Computed values

At the derived from HSE06, and from a hydrogen-like model (on r²SCAN's band mass), and from the study of a defect (r²SCAN, against HSE06's band edges) level, interstitial H in cubic spinel Zn2GeO4 in Fd-3m shows an energy of formation of singly positively charged hydrogen with the Fermi energy at the hydrogen donor level of 2.09 eV.

According to derived from HSE06, and from the study of a defect (r²SCAN, against HSE06's band edges), interstitial H in calcite CaCO3 in R-3c has an energy of formation of singly positively charged hydrogen with the Fermi energy at the hydrogen donor level of 1.92 eV.

According to derived from HSE06, and from the study of a defect (r²SCAN, against HSE06's band edges), H_i in AlInO3 in P63mc, hexagonal has an energy of formation of singly positively charged hydrogen with the Fermi energy at the hydrogen donor level of 2.15 eV.

At the derived from HSE06, and from the study of a defect (r²SCAN, against HSE06's band edges, with one trapped carrier's self-interaction removed), and from the study of a defect (r²SCAN, against HSE06's band edges) level, H_i in LiNbO3-type zinc metatitanate shows an energy of formation of singly positively charged hydrogen with the Fermi energy at the hydrogen donor level of 2.00 eV.

At the derived from HSE06, and from the study of a defect (r²SCAN, against HSE06's band edges) level, interstitial H in Sr3SiO5 in P4/ncc shows an energy of formation of singly positively charged hydrogen with the Fermi energy at the hydrogen donor level of 2.01 eV.

At the derived from HSE06, and from the study of a defect (r²SCAN, against HSE06's band edges) level, H_i in FO4Sc3 in Cmc21, orthorhombic shows an energy of formation of singly positively charged hydrogen with the Fermi energy at the hydrogen donor level of 1.64 eV.

At the derived from HSE06, and from the study of a defect (r²SCAN, against HSE06's band edges) level, H_i in La4O16PV3 in P1, triclinic shows an energy of formation of singly positively charged hydrogen with the Fermi energy at the hydrogen donor level of 1.38 eV.

At the derived from HSE06, and from the study of a defect (r²SCAN, against HSE06's band edges) level, interstitial H in Na2WO4 in Fd-3m shows an energy of formation of singly positively charged hydrogen with the Fermi energy at the hydrogen donor level of 2.33 eV.

According to derived from HSE06, and from the study of a defect (r²SCAN, against HSE06's band edges), H_i in K3O4Ta in Pnma, orthorhombic has an energy of formation of singly positively charged hydrogen with the Fermi energy at the hydrogen donor level of 1.90 eV.